Relaxed structures from a DFT study of interstitial O near the interface of amorphous HfO2 on amorphous InGa3Zn2O8

They can include metastable forms and reference structures, such as a clean host or a free molecule. Learned potentials proposed many of the starting structures, and made any amorphous part.

A periodic cell (Ga60Hf80In20O321Zn40, charge -1, net moment 1 μB), relaxed in HSE06:
521
Lattice="11 11 0 -11 11 0 0 0 25.96" pbc="T T T"
O -4.765 8.42 0.027
O 6.255 8.411 0.012
Ga 0.856 4.858 0.149
Ga 0.859 15.85 0.165
O 0.635 1.349 0.396
O 0.644 12.345 0.4
Ga -9.212 9.365 0.566
Ga 1.792 9.372 0.56
O 4.502 5.758 0.738
O -6.726 10.992 0.676
O 4.294 10.994 0.664
O 4.494 16.754 0.748
O -0.732 5.856 0.921
O 0.456 8.121 0.854
O -7.582 8.462 0.921
O 3.424 8.467 0.908
O -0.737 16.844 0.941
O 0.467 19.103 0.862
Zn -6.236 12.893 0.993
Zn 4.766 12.895 0.991
In -1.239 2.444 1.103
In -1.238 13.438 1.113
O -3.28 9.962 1.295
O 7.711 9.974 1.288
O 1.814 5.518 1.641
O -3.824 5.851 1.696
Zn -3.702 11.847 1.689
Zn 7.296 11.857 1.684
O 1.813 16.513 1.657
O -3.825 16.849 1.703
Zn -3.934 7.968 1.774
Zn 7.066 7.971 1.771
In -1.213 9.796 1.823
In 9.776 9.805 1.826
O -9.959 10.379 1.958
O 1.05 10.379 1.96
Ga -6.511 9.771 2.096
Ga 4.493 9.777 2.091
Ga -9.596 12.292 2.143
Ga 1.409 12.29 2.149
O -4.783 13.617 2.145
O 6.218 13.625 2.138
Zn -5.304 15.577 2.073
Zn 5.69 15.584 2.064
Ga 0.502 6.775 2.247
O -7.85 13.032 2.19
O 3.155 13.029 2.192
Ga 0.502 17.771 2.262
O 0.589 3.026 2.401
In 3.458 6.764 2.444
O -2.003 7.774 2.356
O 0.591 14.023 2.407
O -2.005 18.783 2.351
O -2.092 3.737 2.545
Ga -2.115 5.626 2.53
O -1.647 11.85 2.475
O 9.347 11.86 2.472
Ga -2.114 16.617 2.532
In 3.455 17.763 2.459
O -2.091 14.729 2.556
Zn 2.602 3.851 2.69
Zn 2.608 14.847 2.7
O -5.792 8.076 2.865
O 5.208 8.078 2.858
O -5.226 11.046 2.975
O 5.77 11.053 2.975
O 1.718 7.845 3.131
O 1.713 18.846 3.147
O 4.214 4.91 3.363
O 4.217 15.906 3.373
O -0.412 5.798 3.533
O -7.661 10.168 3.484
O 3.343 10.164 3.481
O -0.414 16.795 3.545
Zn -3.451 13.876 3.615
Zn 7.548 13.888 3.606
Ga 1.511 9.648 3.731
Ga -9.495 9.653 3.731
Zn -6.95 12.011 3.706
Zn 4.047 12.008 3.713
Ga 0.144 4.072 3.884
Ga 0.146 15.069 3.892
O -0.71 9.629 3.971
O -0.719 20.636 3.973
O 1.17 11.749 4.091
O -9.837 11.752 4.088
O -2.816 6.042 4.301
O -2.818 17.045 4.298
In -1.963 7.954 4.496
Ga -4.257 10.644 4.459
Ga 6.736 10.644 4.458
In -0.915 11.779 4.503
In 10.077 11.786 4.502
In -1.968 18.957 4.494
O 1.88 4.285 4.557
O 1.881 15.283 4.566
Ga -5.565 7.872 4.714
Ga 5.426 7.871 4.709
O -3.915 8.88 4.683
O 7.077 8.88 4.681
O 3.465 6.896 4.88
O -2.975 11.949 4.943
O 8.015 11.949 4.941
O 3.467 17.896 4.879
O -0.769 2.963 5.031
O -0.759 13.954 5.038
O -4.398 14.565 5.091
O 6.603 14.563 5.092
Ga 3.448 5.051 5.153
Ga 3.447 16.053 5.16
O -7.318 12.962 5.279
O 3.675 12.961 5.284
Ga -3.786 5.189 5.557
O 1.6 9.283 5.581
Ga -3.786 16.19 5.556
O 1.598 20.29 5.583
O -5.105 6.435 5.72
O 5.893 6.434 5.713
O -5.138 11.233 5.961
O 5.848 11.228 5.961
In -9.097 12.245 6.017
In 1.898 12.245 6.027
Ga 2.75 8.013 6.13
Ga 2.753 19.021 6.122
Zn -5.934 13.904 6.172
Zn 5.058 13.911 6.167
O -6.434 8.684 6.332
O 4.561 8.684 6.335
O -1.279 18.892 6.447
O -1.281 7.893 6.451
O -0.21 0.318 6.559
O -0.2 11.317 6.561
Zn 0.006 9.31 6.689
Zn 0.004 20.311 6.692
Ga -0.564 3.402 6.798
O 4.066 4.529 6.825
Ga -3.559 12.086 6.761
Ga 7.419 12.093 6.752
Ga -0.562 14.391 6.805
O 4.064 15.533 6.833
Ga -6.261 10.37 7.099
Ga 4.728 10.369 7.105
O 1.041 2.637 7.301
O -0.468 5.144 7.291
O -3.062 5.181 7.275
O 1.044 13.635 7.32
O -0.463 16.138 7.282
O -3.055 16.176 7.272
Zn -5.346 7.224 7.421
Zn 5.651 7.226 7.412
O -7.975 10.99 7.37
O 3.014 10.991 7.385
O -1.927 2.334 7.565
Ga -1.892 6.612 7.623
O -4.678 13.311 7.569
O -1.914 13.318 7.578
O 6.305 13.316 7.567
Ga -1.883 17.606 7.617
O 2.036 7.42 7.71
O 2.05 18.412 7.701
O -2.699 10.75 7.781
O 8.284 10.758 7.769
O -3.602 7.642 8.227
O 7.399 7.641 8.213
Ga -1.095 11.635 8.2
Ga 9.88 11.657 8.175
Zn 0.913 5.888 8.291
Zn 0.922 16.886 8.271
O -5.22 10.388 8.59
O 5.769 10.387 8.598
In -3.329 3.604 8.681
O 0.397 9.795 8.662
In -3.315 14.598 8.683
O 0.423 20.775 8.653
Ga 4.204 4.668 8.764
Ga 7.44 9.405 8.843
Ga 4.193 15.667 8.772
O -6.46 6.661 8.897
O 4.536 6.654 8.883
Ga -3.564 9.406 8.854
Ga -8.796 10.33 8.887
Ga 2.189 10.331 8.902
Zn 1.785 2.666 9
Zn 1.763 13.653 9.029
O -7.225 13.874 9.136
O -0.818 6.889 9.215
Zn -5.524 12.527 9.178
Zn 5.453 12.538 9.179
O 3.76 13.873 9.153
O -0.804 17.88 9.208
Ga 2.84 7.382 9.449
Ga 2.846 18.385 9.441
O -4.992 15.635 9.544
O 2.365 5.46 9.598
O -7.549 9.173 9.587
O 3.444 9.17 9.582
O 5.996 15.638 9.553
O 2.373 16.444 9.582
O -9.044 11.783 9.936
Ga -0.293 8.687 10.016
O 1.935 11.774 9.964
O -1.1 11.977 10.029
O 9.878 11.983 10.002
Ga -0.272 19.676 10.006
O -2.071 9.313 10.125
O 8.941 9.304 10.105
O -3.826 13.053 10.101
O 7.156 13.06 10.09
In -4.699 6.632 10.212
In 6.314 6.632 10.186
O -2.164 4.159 10.45
O -2.14 15.153 10.442
O -4.59 8.827 10.483
O 6.414 8.818 10.463
O 1.323 7.822 10.597
O 1.344 18.784 10.593
O 1.117 3.149 10.728
Ga -1.464 5.862 10.683
Ga -6.149 9.877 10.693
Ga 4.86 9.881 10.667
Ga -1.449 16.856 10.68
O -6.18 11.695 10.755
O 4.802 11.699 10.758
O 1.13 14.146 10.773
Ga -2.688 11.939 11.018
Ga 8.29 11.938 10.999
Zn 0.48 11.441 11.143
Zn -10.525 11.462 11.077
O -2.871 6.855 11.173
In -7.691 12.99 11.191
In 3.3 13.004 11.205
O -2.861 17.849 11.155
Ga 1.832 4.784 11.413
Ga 1.84 15.815 11.4
Zn -3.738 14.478 11.581
Zn 7.224 14.469 11.585
O 3.533 4.009 11.68
O -0.046 5.308 11.687
Ga -3.063 8.803 11.684
Ga 7.942 8.803 11.661
O 3.521 15.022 11.711
O -0.032 16.312 11.696
O 0.065 9.585 11.846
O 0.116 20.587 11.78
O -5.909 6.659 11.9
O 5.081 6.661 11.86
In -0.724 3.146 12.034
In -0.698 14.141 12.075
O -3.298 10.684 12.212
O 7.666 10.678 12.17
O -6.475 9.378 12.406
O 4.528 9.37 12.38
Ga 4.719 5.047 12.523
Ga 1.107 8.012 12.487
O -2.622 13.099 12.505
O 8.353 13.088 12.492
Ga 1.149 19.021 12.484
Ga 4.7 16.056 12.578
O 0.001 1.306 12.751
O 2.092 6.3 12.812
O -0.008 12.279 12.825
O 2.1 17.296 12.824
O -8.156 11.943 12.907
O 2.802 11.941 12.902
O -4.781 15.112 12.98
O 6.178 15.066 13
Zn 5.691 8.047 13.18
Zn -5.315 8.06 13.214
O 1.263 3.696 13.313
O 7.596 8.236 13.349
O -0.424 7.372 13.401
O -3.404 8.236 13.376
O 1.245 14.692 13.378
O -0.406 18.414 13.395
Zn -0.578 21.409 13.378
Zn -0.634 10.414 13.459
Zn -7.585 10.202 13.642
Zn 3.418 10.205 13.594
O -1.308 4.175 13.822
O -1.313 15.222 13.822
Hf 0.236 5.484 13.873
Hf 0.246 16.526 13.879
O 2.084 8.602 14.031
O 2.109 19.609 14.036
Hf 1.574 1.898 14.096
Hf -3.577 11.795 14.102
Hf 7.434 11.781 14.085
Hf 1.587 12.911 14.136
O 4.281 5.234 14.361
O 4.298 16.259 14.418
Zn -2.087 7.418 14.534
Zn -2.071 18.509 14.54
O 8.977 10.661 14.627
Hf 3.144 6.91 14.69
O -2.076 10.671 14.744
O -5.246 13.022 14.709
Hf 3.161 17.954 14.747
O 5.735 12.974 14.773
O 4.89 7.905 14.946
O -10.38 10.84 14.88
O -6.096 7.965 14.993
O 0.523 10.792 15.036
Hf -5.288 15.007 15.045
Hf 5.708 14.97 15.078
O -4.87 10.61 15.276
O 6.156 10.57 15.276
O -2.507 13.134 15.339
O 8.496 13.09 15.313
O 1.656 5.647 15.359
O 1.639 16.696 15.375
O -7.72 10.611 15.54
O 3.24 10.587 15.48
O 3.052 13.436 15.514
O -7.934 13.456 15.472
O -3.673 4.974 15.611
O -0.928 5.909 15.615
O -3.701 16.042 15.609
O -0.935 16.973 15.625
O 0.441 2.224 15.751
Hf -1.847 4.016 15.842
O 0.433 13.166 15.796
Hf -1.877 15.103 15.817
Hf 10.012 11.787 16.035
Hf -1.049 11.843 16.112
Hf -6.39 11.991 16.104
O -3.037 7.84 16.173
Hf 1.545 9.464 16.157
Hf 4.626 11.876 16.16
O -3.082 18.869 16.162
Hf -9.467 9.559 16.255
Hf -4.803 8.838 16.438
Hf 6.098 8.809 16.415
O 2.659 7.669 16.583
O 2.633 18.693 16.619
O -0.023 8.088 16.693
O -0.071 19.167 16.775
O -5.601 14.928 17.042
Hf 1.855 3.011 17.138
O -0.01 4.132 17.067
Hf 0.68 6.189 17.069
O 5.411 14.946 17.072
O -0.049 15.121 17.051
Hf 0.669 17.256 17.081
Hf 1.843 13.996 17.159
O 9.223 10.424 17.442
O -10.749 10.786 17.406
O -5.507 7.159 17.535
O -0.835 10.372 17.493
O 5.426 7.143 17.555
O -5.042 12.192 17.614
O 5.985 12.162 17.646
O -2.524 4.288 17.746
Hf -1.844 8.478 17.742
O 4.763 9.741 17.701
O -2.57 15.254 17.73
O -1.367 1.909 17.805
Hf -4.14 5.602 17.807
Hf -4.198 16.574 17.808
Hf -1.988 19.393 17.814
O -3.441 9.72 17.86
O -8.513 9.98 17.947
O 2.098 10.097 17.9
O -1.465 12.817 17.891
O -7.48 12.853 17.855
O 3.518 12.852 17.893
O 2.19 4.845 18.015
O -5.935 9.658 17.984
O 2.162 15.842 18.011
O 7.229 9.406 18.121
Hf -7.317 8.124 18.446
Hf 3.655 8.08 18.411
O 1.073 12.794 18.577
O 1.152 1.908 18.662
O -2.754 6.844 18.705
O -2.82 17.756 18.746
Hf -5.726 13.803 18.816
Hf 5.293 13.812 18.807
Hf -0.889 3.645 18.916
O -0.227 5.771 18.924
Hf -0.934 14.639 18.897
O -0.258 16.772 18.908
O 1.661 7.525 19
O 1.649 18.535 19.024
Hf 10.132 11.427 19.099
Hf -4.573 10.907 19.194
Hf -0.911 11.403 19.25
Hf 6.462 10.948 19.276
Hf -8.298 11.504 19.317
Hf 2.691 11.489 19.312
O -4.926 15.715 19.441
O 6.127 15.73 19.45
O -0.86 8.437 19.552
O -0.886 19.427 19.556
O 3.83 6.441 19.678
O 3.829 17.434 19.659
O -4.083 13.081 19.813
O 6.938 13.088 19.81
Hf 1.784 5.63 19.926
Hf 1.78 16.638 19.913
O -6.364 11.928 19.982
O 4.652 11.919 19.997
O 3.311 9.42 20.069
O -10.193 10.769 20.129
O -2.622 10.789 20.108
O 8.404 10.803 20.095
O -7.68 9.391 20.158
O 0.794 10.788 20.189
O -2.094 4.51 20.311
O 0.732 14.907 20.326
O -2.115 15.495 20.299
O -1.071 2.026 20.387
O 0.737 3.925 20.384
O -1.101 13.059 20.449
O -6.815 14.425 20.449
O 4.217 14.431 20.438
Hf -1.538 6.5 20.454
Hf 0.959 8.775 20.516
Hf -1.54 17.473 20.473
Hf 0.945 19.778 20.545
O -4.841 9.756 20.93
O 6.166 9.774 20.97
O 2.386 12.596 21.123
Hf 4.729 5.322 21.178
O -8.608 12.553 21.176
Hf 4.725 16.333 21.17
O 0.407 6.803 21.283
O -2.93 7.692 21.344
Hf -3.422 14.271 21.284
Hf 7.568 14.307 21.267
O 0.398 17.776 21.29
O -2.919 18.691 21.341
Hf 0.584 2.245 21.492
Hf 0.584 13.284 21.51
O 2.658 16.595 21.742
O 2.661 5.604 21.758
Hf -2.904 9.638 21.802
Hf 8.147 9.643 21.787
Hf -6.603 9.056 21.885
Hf 4.39 9.056 21.862
O -0.726 9.476 21.934
O -0.689 20.462 21.946
O -4.383 4.935 21.999
O -5.717 7.183 22.013
O 5.29 7.188 22.008
Hf -6.783 13.007 22.019
Hf 4.218 13.008 22.002
O -4.373 15.924 21.983
O 2.293 8.45 22.129
O 2.268 19.441 22.171
O -1.883 5.741 22.531
O 4.236 10.968 22.534
O -4.774 13.157 22.529
O 6.22 13.164 22.513
O -1.883 16.721 22.517
O -6.719 10.971 22.559
O -2.306 2.796 22.88
O -2.306 13.795 22.916
O -6.767 14.969 22.909
O 4.224 14.969 22.901
Hf -3.785 6.702 22.963
Hf -3.779 17.703 22.953
O 0.489 3.427 23.113
Hf 1.638 6.785 23.069
O 0.49 14.453 23.124
Hf 1.629 17.767 23.073
O 0.44 0.922 23.232
O 0.436 11.933 23.234
O 7.157 8.743 23.455
O -3.896 8.753 23.451
O -2.336 10.745 23.491
O 8.695 10.74 23.488
Hf -0.34 10.157 23.736
Hf -1.301 4.315 23.796
Hf -1.319 15.331 23.832
Hf -0.312 21.143 23.757
O 0.355 8.224 23.982
O -6.765 8.922 24.041
O 4.261 8.926 24.014
O -7.824 12.707 24.043
O 3.176 12.712 24.031
O 0.345 19.2 23.998
O 3.089 6.364 24.419
Hf -3.897 13.228 24.421
Hf 7.101 13.236 24.402
O 3.089 17.349 24.417
O 0.292 5.794 24.48
O -5.228 5.976 24.481
O 5.773 5.979 24.47
O 0.289 16.785 24.505
Hf -7.068 10.858 24.578
Hf 3.936 10.863 24.563
Hf 1.276 2.165 24.664
O -4.908 11.328 24.738
O 6.097 11.329 24.703
Hf 1.278 13.165 24.673
Hf 4.134 4.494 24.781
O -2.606 6.787 24.776
Hf 4.134 15.488 24.773
O -2.584 17.727 24.762
O -2.968 4.001 24.958
O -9.089 10.312 24.976
O 1.934 10.319 24.974
O -2.976 14.988 24.994
Hf -3.509 9.927 25.128
Hf 7.501 9.938 25.117
Hf -0.817 7.365 25.377
Hf -6.396 7.456 25.373
Hf 4.615 7.466 25.361
O -5.58 14.029 25.419
O 5.427 14.026 25.41
Hf -0.821 18.356 25.398
O -0.333 3.498 25.514
O 2.32 3.827 25.456
O -1.395 9.437 25.492
O -0.33 14.49 25.526
O 2.324 14.821 25.468
O -1.391 20.43 25.507
Zn -3.761 5.526 25.787
Zn -3.78 16.524 25.792
O -2.771 12.365 25.907
O 8.224 12.374 25.894
